CrMnV$_2$ (space group Fm$\bar{3}$m, #225), neutral vanadium-on-Cr antisite, 32-atom simulation cell by DFT (r2SCAN) → density of states N(E) averaged over approximately E$_F$ ± 0.4 eV 0.659 states/eV per atom
PdScY (space group P31m, #157), neutral Sc vacancy, supercell size: 27 atoms, reference: pure elements by r²SCAN+D3(BJ)-ATM → E$_f$ 1.75 eV
ordered Mg$_{0.25}$Hg$_{0.75}$S$_{0.25}$Te$_{0.75}$ (space group Pm, #6) by MACE-MPA-0 (machine-learned potential) → modulus of rigidity (Hill average) 13.83 GPa, polycrystalline Young's modulus (Hill) 36.82 GPa, maximum zone-centre vibrational frequency of the computational cell 273.8 1/cm, Voigt-Reuss-Hill Poisson ratio ν$_{VRH}$ 0.331, polycrystalline longitudinal elastic wave velocity v$_l$ 2.932 km s⁻¹, polycrystalline shear wave velocity 1.473 km s⁻¹
FLuO$_3$Se (space group P2$_1$/m, #11), (010) face, 6.9 Å thick film by hybrid DFT (HSE06) → theoretical E$_g$ (direct) 5.952 eV